a free-standing (001) film of 6 cation layers cut from monoclinic (P21/c) ZrO2 (2×1 cell, bare, doped with 1 Sn for Zr per 54 Å² cell, dopants in the outermost cation layer) was studied in one-shot HSE06 on r2SCAN+rVV10 orbitals and geometries (remark: the same calculation in r2SCAN+rVV10 missed its lab check), where its segregation energy from the film's middle (negative if favorable) equals -0.118 eV per Sn.